Cu4Sc3Si4 (C2/m), Pb dopant on a Si site (Pb_Si) (3-fold site), 1 of 12 replaced / HSEsol / DOS within ~0.4 eV of E_F 0.178 states/eV per atom
AgAu6Zr (C2/m), neutral missing Au atom (v_Au) (next to 2 Ag, 8 Au and 2 Zr), 32-atom simulation cell / HSE / DOS within ~0.4 eV of E_F 0.336 states/eV per atom
Sc3Sb2Te (P63/mmc), neutral missing Te atom (v_Te), 48-atom simulation cell / MS-B86bl / DOS within ~0.4 eV of E_F 0.414 states/eV per atom
SnCu2 (P4/nmm), Bi dopant on a Sn site (Bi_Sn), 1 of 8 replaced / r²SCAN / DOS within ~0.4 eV of E_F 0.308 states/eV per atom
L21 AlCo2Mn, Pt dopant on a Co site (Pt_Co), 1 of 16 replaced / rVV10 / DOS within ~0.4 eV of E_F 0.546 states/eV per atom / spin polarization ratio near the Fermi energy 76.62 % / net μ_spin per cell 33 Bohr magnetons / max. atomic spin moment m_s 2.625 Bohr magnetons
Al12Pt19Pd (Cm) / r²SCAN+SOC / DOS within ~0.4 eV of E_F 0.285 states/eV per atom
Zn4Mg8Sr (C2/m) / HISS (remark: doubtful) / DOS within ~0.4 eV of E_F 0.318 states/eV per atom
InSbTe2, As dopant on a Te site (As_Te) (5-fold site) in a sheet, 1 of 16 replaced / GGA-PBEsol / DOS within ~0.4 eV of E_F 0.331 states/eV per atom
Rh4YCaGe4 (Cmmm) / r²SCAN+rVV10 / DOS within ~0.4 eV of E_F 0.407 states/eV per atom
Y3C (Immm) / r²SCAN+SOC / DOS within ~0.4 eV of E_F 1.026 states/eV per atom
YFePdSi2 (I-4m2), neutral Pd vacancy, 25-atom cell / HSE / DOS within ~0.4 eV of E_F 0.298 states/eV per atom
4H-NbSe2 / rVV10 / DOS within ~0.4 eV of E_F 0.763 states/eV per atom